Compound  Symmetry  Theory  Result
LiCrSi₂O₆  No. 15  r²SCAN+U  average deinsertion voltage Vav (100% of Li removed) 4.58 V
EuZnPF  No. 129  r²SCAN  G-modulus 39.1 GPa; modulus of elasticity 98 GPa
LiCu2As2  I4/mmm  r²SCAN+rVV10  net magnetic moment μ 0.00 μ_B/atom
VWO₄  No. 109  r²SCAN+U  maximum local magnetic moment 1.55 Bohr magnetons; saturation magnetic polarisation Js 0.53 T; energy gain of the FM state over the most stable alternative spin configuration 4.6 meV per magnetic atom
Mg₈O₇(OH)₂  No. 2  r²SCAN+rVV10  density ρ 3.37 g/cm3; formation energy with respect to competing phases 44 meV atom⁻¹; energy of cohesion 5.05 eV/atom
ZrNbRe₂(331) slab  No. 225  r²SCAN  γ_surf 3.06 J m⁻²
K2NiF4-type Rb₂MgF₄  No. 139  r²SCAN+rVV10  density ρ 4.06 g/cm3; formation energy with respect to competing phases -8 meV atom⁻¹; energy of cohesion 4.42 eV/atom
KPbF₃  No. 161  an optimally tuned hybrid with spin-orbit coupling  theoretical bandgap energy 6.75 eV
Cs₂NiO₃  No. 63  r²SCAN+U  density ρ 4.63 g/cm3; formation energy with respect to competing phases 91 meV atom⁻¹
Mg₂FeGa₃S₈  No. 44  r²SCAN  net magnetic moment μ 0.00 μ_B/atom
Pb2MgF6  I4/mmm  PBE0  mean atomic volume 13.7 A^3/atom
RaMn₃O₆  No. 63  r²SCAN  enthalpy of formation -2.29 eV/atom